First-principles data

Q: What does r2SCAN+rVV10+SOC give for Rb2PdH2 (space group I4/mmm)?
A: The volume is 22.8 Å3/atom.

Task: estimate the GGA-PBEsol result for La$_3$LuTe$_2$SeS (space group Pm).
Answer: longitudinal sound velocity v$_l$ (polycrystalline) 4.026 km s⁻¹, isotropic aggregate V$_S$ 2.147 km s⁻¹ and Debye temperature from elastic constants 236.3 K

Q: What does r2SCAN meta-GGA give for SrAgCu$_2$ (space group R3m)?
A: The DOS within ~0.2 eV of E$_F$ is 0.351 states/eV per atom and the ⟨v$_F$⟩ is 7.130 10⁵ m/s.

Task: estimate the GGA-PBEsol result for the neutral Cu$_{In}$ defect in ordered CuIn$_{0.5}$Al$_{0.5}$O$_2$ (space group Pmma) (32-atom host supercell, chemical potentials taken from the elemental phases).
Answer: formation energy 2.45 eV

Task: estimate the r2SCAN meta-GGA result for the Zr$_{Ti}$ defect in TiCuAl$_5$ (space group R3m) (1-in-4 replacement) (remark: doubtful: it includes the strain energy of another functional's geometry).
Answer: ΔE$_{sub}$ 0.20 eV

Task: estimate the HISS result for the neutral Fe$_{Mn}$ defect (4-fold site) in FeMn$_2$S$_4$ (space group Cm) (28-atom simulation cell).
Answer: net spin magnetization integrated over the cell 0.925 Bohr magnetons and largest local spin magnetic moment μ$_{spin}$ 4.195 Bohr magnetons

Task: estimate the BLYP result for the neutral Se$_{i}$ defect in Zr$_5$Sb$_3$Se (space group P6$_3$/mcm) (36-atom host supercell, chemical potentials taken from the elemental phases) (remark: doubtful: it includes the strain energy of another functional's geometry).
Answer: formation energy 4.21 eV

Task: estimate the r2SCAN+SOC result for Ag11CuSn3Sb (space group Pmm2).
Answer: DOS within ~0.4 eV of E$_F$ 0.256 states/eV per atom

Task: estimate the rSCAN result for neutral V_Cl in RbScGeCl6 (space group P312) (27 atoms per supercell).
Answer: net spin magnetization integrated over the cell 1 Bohr magnetons and largest local spin magnetic moment μ$_{spin}$ 0.294 Bohr magnetons

Q: What does MACE-MPA-0 (machine-learned potential) give for Cs$_2$Ga$_2$As$_2$O (space group C2/m)?
A: The E$_{form}$ is -0.87 eV per atom.

Q: What does r2SCAN meta-GGA give for the Mo$_{Zr}$ defect (8-fold site) in Zr$_5$Si$_3$N (space group P6$_3$/mcm) (1-in-20 replacement)?
A: The DOS within ~0.4 eV of E$_F$ is 0.373 states/eV per atom.

Task: estimate the WC result for a (001) slab of MgLa$_3$Al (~11 Å slab cut parallel to {110} of the tetragonal parent structure, with Lu occupying the outermost La sites).
Answer: E$_{vac}$ − E$_F$ 2.97 eV

Task: estimate the DFT-LDA result for In$_5$GaAs$_4$Sb$_2$ (space group P3m1).
Answer: theoretical HOMO-LUMO gap 0.000 eV

Task: estimate the PET-MAD-S 1.6 (machine-learned potential) result for the In$_{B}$ defect (next to 1 As and 3 P) in Al$_3$B$_3$P$_4$As$_2$ (space group Cm) (1-in-6 replacement).
Answer: ΔE$_{sub}$ -0.46 eV

Task: estimate the DFT-LDA result for UFeSi (space group Pnma).
Answer: DOS within ~0.4 eV of E$_F$ 1.573 states/eV per atom

Q: What does DFT-LDA give for a (100) slab of Ca$_3$Mg$_2$Zn$_2$ (about 11 Å thick, orientation given in the ordered crystal's axes, with indium in place of the outermost magnesium)?
A: The DOS within ~0.2 eV of E$_F$ is 0.873 states/eV per atom.